DFT results

| Crystal | Space group | Case | Theory | Remark | Result |
|---|---|---|---|---|---|
| NbS$_{8}$Ta$_{2}$W | P3m1, No. 156 | neutral V$_{W}$, 48-atom host supercell | LDA | doubtful: the cells may differ in a second way, such as a distortion that only some of them made, so their differences needn't come from the stated change | D(E) averaged from about 0.4 eV below to about 0.4 eV above E$_{F}$ 0.651 states/eV per atom |
| Ba$_{2}$Ga$_{4}$Pt$_{5}$ | Fmmm, No. 69 | - | r²SCAN | - | D(E) averaged from about 0.4 eV below to about 0.4 eV above E$_{F}$ 0.367 states/eV per atom |
| Au$_{3}$Cu | Pm-3m, No. 221 | Pd$_{Cu}$, 1/8 substitution | r²SCAN | - | D(E) averaged from about 0.4 eV below to about 0.4 eV above E$_{F}$ 0.277 states/eV per atom |
| Nb5GaSb2 | C2/c | neutral Sb vacancy, 32-atom cell | HSE06 | - | D(E) averaged from about 0.4 eV below to about 0.4 eV above E$_{F}$ 0.479 states/eV per atom |
| Ba3Mg2Al7 | C2/m | neutral H interstitial, 36-atom cell | r²SCAN | - | D(E) averaged from about 0.4 eV below to about 0.4 eV above E$_{F}$ 0.407 states/eV per atom |
| OsRu$_{3}$Ta$_{12}$ | I4/mmm, No. 139 | - | PBEsol | - | D(E) averaged from about 0.4 eV below to about 0.4 eV above E$_{F}$ 0.548 states/eV per atom; ΔE$_{mix}$ vs. P4/mmm Ta$_{3}$Ru and P4/mmm Ta$_{3}$Os -0.663 meV atom⁻¹ |
| Al$_{4}$Ca$_{2}$CuPd | Amm2, No. 38 | neutral V$_{Al}$ (12-fold site), 32-atom host supercell | PBEsol | - | D(E) averaged from about 0.4 eV below to about 0.4 eV above E$_{F}$ 0.440 states/eV per atom |
| ordered Ta$_{5}$Ge$_{2.5}$Si$_{0.5}$ | F222, No. 22 | neutral V$_{Ta}$ (11-fold site), 32-atom host supercell | r2SCAN+SOC | - | D(E) averaged from about 0.4 eV below to about 0.4 eV above E$_{F}$ 0.309 states/eV per atom |
| HfAu2In | Fm-3m | Mg substituting for In, 1 in 8 | r2SCAN+SOC | - | D(E) averaged from about 0.4 eV below to about 0.4 eV above E$_{F}$ 0.274 states/eV per atom |
| TiNi2Cu | Pmmn | - | r²SCAN | - | D(E) averaged from about 0.4 eV below to about 0.4 eV above E$_{F}$ 0.530 states/eV per atom |
| CaCo6Sb4 | P-6m2 | - | BLYP | - | D(E) averaged from about 0.4 eV below to about 0.4 eV above E$_{F}$ 0.924 states/eV per atom; spin polarization near the Fermi level -15.63 %; max. atomic spin moment m$_{s}$ 0.476 μB |
| O$_{6}$Ta$_{2}$Ti | P4$_{2}$/mnm, No. 136 | neutral V$_{Ta}$, 36-atom host supercell | r²SCAN | - | D(E) averaged from about 0.4 eV below to about 0.4 eV above E$_{F}$ 0.206 states/eV per atom; spin polarization near the Fermi level 49.72 %; net magnetic moment of the simulation cell (spin only) 2.997 μB; max. atomic spin moment m$_{s}$ 0.698 μB |
| SSe$_{7}$Ta$_{2}$W$_{2}$ | P3m1, No. 156 | neutral V$_{Ta}$ (site 1 of 2), 48-atom host supercell | vdW-DF3-opt2 | - | D(E) averaged from about 0.4 eV below to about 0.4 eV above E$_{F}$ 0.325 states/eV per atom |
| Au$_{6}$Mg | P4/mmm, No. 123 | neutral V$_{Mg}$, 28-atom host supercell | HSE06 | - | D(E) averaged from about 0.4 eV below to about 0.4 eV above E$_{F}$ 0.227 states/eV per atom |
| Ca5Ag3 | Fmmm | neutral Ag vacancy (10-fold site), 32-atom cell | r2SCAN-L | - | D(E) averaged from about 0.4 eV below to about 0.4 eV above E$_{F}$ 0.729 states/eV per atom |
| NiPdZn$_{5}$ | P4/mmm, No. 123 | Pt$_{Ni}$, 1/4 substitution | r²SCAN | - | D(E) averaged from about 0.4 eV below to about 0.4 eV above E$_{F}$ 0.305 states/eV per atom |